[DFT-PBEsol] ordered Si1.5Ge0.5C in C222, No. 21: near-Fermi-level density of states (DOS, window half-width ≈ 0.4 eV) = 0.123 states/eV per atom
[DFT-PBEsol] SrAg2Si2 in I4/mmm, No. 139, neutral Si vacancy defect, 25-site supercell: near-Fermi-level density of states (DOS, window half-width ≈ 0.4 eV) = 0.352 states/eV per atom
[DFT-PBEsol] Ba12AlZn2 in I4/m, No. 87: near-Fermi-level density of states (DOS, window half-width ≈ 0.4 eV) = 1.176 states/eV per atom, polycrystalline shear modulus in the Voigt-Reuss-Hill approximation = 8.07 GPa, E_Hill = 19.77 GPa, second-order elastic constant C11 = 17.97 GPa, second-order elastic constant C12 = 9.52 GPa, second-order elastic constant C13 = 6.19 GPa
[rev-vdW-DF2] HfZrTa2Ge2 in I4mm, No. 107, vanadium dopant on a Ta site, 1-in-10 replacement: near-Fermi-level density of states (DOS, window half-width ≈ 0.4 eV) = 0.505 states/eV per atom
[optPBE-vdW] HfPd9Bi2 in P4/mmm, neutral Bi interstitial, 24-atom cell: near-Fermi-level density of states (DOS, window half-width ≈ 0.4 eV) = 0.351 states/eV per atom
[AM05] rhombohedral Sb in R-3m, No. 166: near-Fermi-level density of states (DOS, window half-width ≈ 0.4 eV) = 0.175 states/eV per atom
[hybrid DFT (HSE06)] La3Pd2Ag in R-3c: near-Fermi-level density of states (DOS, window half-width ≈ 0.4 eV) = 0.744 states/eV per atom
[r²SCAN+SOC] NiAl5 in I4/mcm: near-Fermi-level density of states (DOS, window half-width ≈ 0.4 eV) = 0.267 states/eV per atom
[TASK] La2Pd5Ge2 in P4/mmm, No. 123: near-Fermi-level density of states (DOS, window half-width ≈ 0.4 eV) = 0.419 states/eV per atom
[DFT-PBEsol] Ti3TaCo4Si4 in Pmm2: near-Fermi-level density of states (DOS, window half-width ≈ 0.4 eV) = 0.837 states/eV per atom
[DFT-PBEsol] Li3TiCo8Si4 in Pm-3m, No. 221 (remark: doubtful): near-Fermi-level density of states (DOS, window half-width ≈ 0.4 eV) = 0.368 states/eV per atom
[DFT (r2SCAN)] SrNi4O8 in R-3m, No. 166, N dopant on a Ni site (site 1 of 2), 6.25% N-doped (remark: doubtful: the cells may differ in a second way, such as a distortion that only some of them made, so their differences needn't come from the stated change): near-Fermi-level density of states (DOS, window half-width ≈ 0.4 eV) = 0.287 states/eV per atom, largest single-site spin moment (m_max) = 0.915 μB
[hybrid DFT (HSE06)] La3Y3ScSe8 in R-3m, No. 166: near-Fermi-level density of states (DOS, window half-width ≈ 0.4 eV) = 0.405 states/eV per atom
[hybrid DFT (HSE06)] YIrAl4Si2 in P4/mmm, No. 123, Zn dopant on an Al site, 1-in-16 replacement: near-Fermi-level density of states (DOS, window half-width ≈ 0.4 eV) = 0.239 states/eV per atom
[vdW-DF3-opt1] TiCrC2 in P63/mmc, No. 194, Si dopant on a C site, 1-in-16 replacement: near-Fermi-level density of states (DOS, window half-width ≈ 0.4 eV) = 0.368 states/eV per atom
[LDA (VWN)] Ti2Ga in Cmcm: near-Fermi-level density of states (DOS, window half-width ≈ 0.4 eV) = 1.107 states/eV per atom
[HSE12s] Co2Ga3 in P-3m1, No. 164, Hg dopant on a Ga site (11-fold site), 16.7% Hg-doped: near-Fermi-level density of states (DOS, window half-width ≈ 0.4 eV) = 0.270 states/eV per atom
[DFT (LDA)] IrCo3Ag3Cu in P-4m2, neutral Ir-on-Cu antisite, 32-atom cell: near-Fermi-level density of states (DOS, window half-width ≈ 0.4 eV) = 1.117 states/eV per atom, electron spin polarization in an energy window around EF = -53.05 %, M_tot per cell = 23.81 μB, largest single-site spin moment (m_max) = 1.743 μB
[hybrid DFT (HSE06)] La2CoRh3Pt6 in C2/m, No. 12 (remark: not the ground state): near-Fermi-level density of states (DOS, window half-width ≈ 0.4 eV) = 0.435 states/eV per atom, electron spin polarization in an energy window around EF = 6.00 %, largest single-site spin moment (m_max) = 2.489 μB
[DFT-PBEsol] La2Au4ZnGa3 in P-4m2, No. 115, In dopant on a Ga site (5-fold site), 1-in-12 replacement: near-Fermi-level density of states (DOS, window half-width ≈ 0.4 eV) = 0.566 states/eV per atom
[DFT (LDA)] Zr3NO in R-3, No. 148, neutral Zr self-interstitial, 30-site supercell: near-Fermi-level density of states (DOS, window half-width ≈ 0.4 eV) = 0.451 states/eV per atom
[DFT-PBEsol] PtPdSn4 in P4/mmm, Cu substituting for Pt, 1 in 4: near-Fermi-level density of states (DOS, window half-width ≈ 0.4 eV) = 0.380 states/eV per atom
[DFT (LDA)] Y2C2Se in P-1, No. 2: near-Fermi-level density of states (DOS, window half-width ≈ 0.4 eV) = 0.293 states/eV per atom
[MS-B86bl] Mg3ScNi4 in P4/mmm, No. 123, neutral Mg vacancy defect (next to 5 Mg, 8 Ni and 1 Sc), 32-site supercell (remark: doubtful: the average over energy may be far from the value at the Fermi level itself, and can even change the other way): near-Fermi-level density of states (DOS, window half-width ≈ 0.4 eV) = 0.533 states/eV per atom
[DFT (r2SCAN)] SrSc2FeO6 in R-3, No. 148, Co dopant on a Fe site, 1-in-4 replacement: near-Fermi-level density of states (DOS, window half-width ≈ 0.4 eV) = 0.155 states/eV per atom, electron spin polarization in an energy window around EF = 63.68 %, M_tot per cell = 15 μB, largest single-site spin moment (m_max) = 3.074 μB
[r²SCAN-L] low-temperature orthorhombic La2CuO4: near-Fermi-level density of states (DOS, window half-width ≈ 0.4 eV) = 0.146 states/eV per atom
[DFT (r2SCAN)] γ-Nb5Si3, Cu dopant on a Si site, 1-in-12 replacement: near-Fermi-level density of states (DOS, window half-width ≈ 0.4 eV) = 0.608 states/eV per atom
[DFT (r2SCAN)] TiTaSi in P31m, No. 157, Sb dopant on a Si site (6-fold site), 1-in-9 replacement (remark: doubtful: the average over energy may be far from the value at the Fermi level itself, and can even change the other way): near-Fermi-level density of states (DOS, window half-width ≈ 0.4 eV) = 0.757 states/eV per atom
[OFR2] RuIr2Co in I-4m2, Pt substituting for Ru, 20% Pt: near-Fermi-level density of states (DOS, window half-width ≈ 0.4 eV) = 1.250 states/eV per atom
[N12] RhNi3Al4 in P4/mmm, No. 123, Mn dopant on a Ni site (site 1 of 2), 1-in-12 replacement: near-Fermi-level density of states (DOS, window half-width ≈ 0.4 eV) = 0.476 states/eV per atom
[DFT (r2SCAN)] Ca2Ag7Al3 in P2/m, No. 10: near-Fermi-level density of states (DOS, window half-width ≈ 0.4 eV) = 0.382 states/eV per atom
[optB86b-vdW] Fe3O4 in Fd-3m, No. 227, Zr dopant on a Fe site (4-fold site), 16.7% Zr-doped (remark: doubtful: the cells may be in different spin or electronic states, so their differences needn't come from the stated change): near-Fermi-level density of states (DOS, window half-width ≈ 0.4 eV) = 0.676 states/eV per atom, electron spin polarization in an energy window around EF = -64.49 %, M_tot per cell = 22.05 μB, largest single-site spin moment (m_max) = 3.794 μB